r²SCAN gives Ag2GeO3 (Cmc21) (remark: signs depend on the cell's orientation) a piezoelectric strain coefficient (d15) of -0.5 pC/N, a piezoelectric strain coefficient (d24) of 1.8 pC/N, a piezoelectric strain coefficient (d31) of 13.8 pC/N, a piezoelectric strain coefficient (d32) of 6.2 pC/N and a piezoelectric strain coefficient (d33) of -27.0 pC/N.